| crystal | case | functional | remark | result |
|---|---|---|---|---|
| gaseous NiF(dmamp) | name: (1-dimethylamino-2-methyl-2-propoxo)fluoronickel | G0W0@ωB97X-D3(BJ)//ωB97X-D3(BJ) | not checked against measurements | EB of occupied level 31 (numbered from the HOMO, degenerate levels grouped) 15.3 eV; EB of occupied level 32 (numbered from the HOMO, degenerate levels grouped) 15.4 eV; EB of occupied level 33 (numbered from the HOMO, degenerate levels grouped) 15.5 eV; EB of occupied level 34 (numbered from the HOMO, degenerate levels grouped) 15.5 eV; EB of occupied level 35 (numbered from the HOMO, degenerate levels grouped) 16.8 eV; EB of occupied level 36 (numbered from the HOMO, degenerate levels grouped) 16.9 eV |
| gaseous CoCp(CO)(py) | name: carbonyl(cyclopentadienyl)(pyridine)cobalt | G0W0@ωB97X-D3(BJ)//ωB97X-D3(BJ) | not checked against measurements; a ground state's spin is unsure | EB of occupied level 31 (numbered from the HOMO, degenerate levels grouped) 16.7 eV; EB of occupied level 32 (numbered from the HOMO, degenerate levels grouped) 16.8 eV; EB of occupied level 33 (numbered from the HOMO, degenerate levels grouped) 16.8 eV; EB of occupied level 34 (numbered from the HOMO, degenerate levels grouped) 17.2 eV; EB of occupied level 35 (numbered from the HOMO, degenerate levels grouped) 18.1 eV; EB of occupied level 36 (numbered from the HOMO, degenerate levels grouped) 18.5 eV |
| gaseous Rh(hfac)(CO)2 | name: dicarbonyl(hexafluoroacetylacetonato)rhodium | G0W0@ωB97X-D3(BJ)//ωB97X-D3(BJ) | not checked against measurements | EB of occupied level 31 (numbered from the HOMO, degenerate levels grouped) 33.0 eV; EB of occupied level 32 (numbered from the HOMO, degenerate levels grouped) 35.6 eV; EB of occupied level 33 (numbered from the HOMO, degenerate levels grouped) 38.4 eV |
| gaseous RuH(hfac)(CO)2 | name: dicarbonyl(hexafluoroacetylacetonato)hydridoruthenium | G0W0@ωB97X-D3(BJ)//ωB97X-D3(BJ) | not checked against measurements | EB of occupied level 31 (numbered from the HOMO, degenerate levels grouped) 35.1 eV; EB of occupied level 32 (numbered from the HOMO, degenerate levels grouped) 38.4 eV |
| gaseous MoCl5(thf) | name: pentachloro(tetrahydrofuran)molybdenum | G0W0@ωB97X-D3(BJ)//ωB97X-D3(BJ) | not checked against measurements | EB of occupied level 31 (numbered from the HOMO, degenerate levels grouped) 24.4 eV; EB of occupied level 32 (numbered from the HOMO, degenerate levels grouped) 24.5 eV; EB of occupied level 33 (numbered from the HOMO, degenerate levels grouped) 24.7 eV; EB of occupied level 34 (numbered from the HOMO, degenerate levels grouped) 25.4 eV; EB of occupied level 35 (numbered from the HOMO, degenerate levels grouped) 25.6 eV; EB of occupied level 36 (numbered from the HOMO, degenerate levels grouped) 33.1 eV |